Calculations on a vacuum-separated Hf₀.₅Zr₀.₅O₂ (112) slab containing 8 cation planes and constructed from the tetragonal structure (space group P42/nmc) (indexed with a = 3.6 Å, b = 3.6 Å, c = 5.2 Å, Hf and Zr on alternating planes, each surface with 1 × (2 F in place of one O) per 37 Å²) with r2SCAN+rVV10 (remark: not checked against measurements; it may have no barrier to the lower form; only metastable) yield a cation Bader charge averaged over cation layer 7 (layer 1 at the face with the higher vacuum level) of 2.66 e and a cation Bader charge averaged over cation layer 8 (layer 1 at the face with the higher vacuum level) of 2.68 e.